Computed values

When cleavage on the (10-11) plane of LiTaO3 (R3c) (LiNbO3-type structure, a corrugated cut whose sides interlock by 0.60 Å, with O outermost on both sides) is calculated with r²SCAN (remark: this cut was chosen for its relaxed work, and a flat one may break fewer bonds), the rigid separation energy (at a rigid opening of 0.15 Å) is 0.133 J/m², the rigid separation energy (at a rigid opening of 0.3 Å) is 0.467 J/m², the rigid separation energy (at a rigid opening of 0.45 Å) is 0.922 J/m², the rigid separation energy (at a rigid opening of 0.6 Å) is 1.436 J/m², the rigid separation energy (at a rigid opening of 0.66 Å) is 1.648 J/m² and the rigid separation energy (at a rigid opening of 0.8 Å) is 2.139 J/m². We ran r²SCAN on brittle cleavage along a (0001) sheet of Pb solutes occupying Ru lattice sites in hexagonal ruthenium (Ru) (No. 194) (Pb coverage 3.95 atoms nm⁻² or 1 per 4 primitive 1×1 cells, no net cell charge, cleavage through a 2.13 Å interlayer gap) (remark: r2SCAN probably overstates the clean faces' magnetism) and found that its rigid separation energy (at a rigid opening of 0.25 Å) is 0.373 J/m², its rigid separation energy (at a rigid opening of 0.45 Å) is 0.920 J/m², its rigid separation energy (at a rigid opening of 0.52 Å) is 1.125 J/m², its rigid separation energy (at a rigid opening of 0.65 Å) is 1.502 J/m², its rigid separation energy (at a rigid opening of 0.9 Å) is 2.174 J/m² and its rigid separation energy (at a rigid opening of 1.4 Å) is 3.167 J/m². When (0001) cleavage of hexagonal titanium disilicide (TiSi2) (No. 180) (C40-type, cleavage between two mixed Ti–Si planes spaced 2.19 Å apart) is calculated with r²SCAN, the rigid separation energy (at a rigid opening of 0.15 Å) is 0.152 J/m², the rigid separation energy (at a rigid opening of 0.3 Å) is 0.511 J/m², the rigid separation energy (at a rigid opening of 0.45 Å) is 0.967 J/m², the rigid separation energy (at a rigid opening of 0.49 Å) is 1.095 J/m², the rigid separation energy (at a rigid opening of 0.6 Å) is 1.444 J/m² and the rigid separation energy (at a rigid opening of 0.8 Å) is 2.020 J/m². We ran r²SCAN on (100) cleavage through a layer of interstitial B in cubic titanium nitride (TiN) (No. 225) (B coverage 2.79 nm⁻², i.e. 1 per 4 surface primitive cells, neutral supercell, 2.12 Å interplanar spacing at the cut, both fracture faces terminated by Ti and N) and found that its rigid separation energy (at a rigid opening of 0.25 Å) is 0.413 J/m², its rigid separation energy (at a rigid opening of 0.38 Å) is 0.777 J/m², its rigid separation energy (at a rigid opening of 0.45 Å) is 0.979 J/m², its rigid separation energy (at a rigid opening of 0.65 Å) is 1.512 J/m², its rigid separation energy (at a rigid opening of 0.9 Å) is 2.011 J/m² and its rigid separation energy (at a rigid opening of 1.4 Å) is 2.458 J/m². We ran r²SCAN on cleavage through a sheet of Bi on Cu sites in the (111) plane of Cu (Fm-3m) (18.09 Bi per nm² or 1 per primitive cell of the plane, neutral cell, cut between atomic planes 2.06 Å apart) (remark: the guests by themselves already part the crystal) and found that its rigid separation energy (at a rigid opening of 0.25 Å) is 0.060 J/m², its rigid separation energy (at a rigid opening of 0.45 Å) is 0.156 J/m², its rigid separation energy (at a rigid opening of 0.58 Å) is 0.225 J/m², its rigid separation energy (at a rigid opening of 0.65 Å) is 0.260 J/m², its rigid separation energy (at a rigid opening of 0.9 Å) is 0.385 J/m² and its rigid separation energy (at a rigid opening of 1.4 Å) is 0.594 J/m². When (111) cleavage of cubic boron phosphide (BP) (No. 216) (complementary B- and P-terminated surfaces, initial interplanar distance 1.96 Å at the cleavage plane) is calculated with r²SCAN (remark: may depend on the slab's thickness), the rigid separation energy (rigidly separated, far apart) is 5.677 J/m². When (001) cleavage of orthorhombic titanium digermanide (TiGe2) (No. 70) (C54-type structure, setting with b < a < c, cleavage between layers 2.19 Å apart, mixed Ti/Ge termination on both faces) is calculated with r²SCAN, the rigid separation energy (at a rigid opening of 0.15 Å) is 0.128 J/m², the rigid separation energy (at a rigid opening of 0.3 Å) is 0.437 J/m², the rigid separation energy (at a rigid opening of 0.45 Å) is 0.836 J/m², the rigid separation energy (at a rigid opening of 0.6 Å) is 1.260 J/m², the rigid separation energy (at a rigid opening of 0.8 Å) is 1.792 J/m² and the rigid separation energy (at a rigid opening of 1.05 Å) is 2.315 J/m².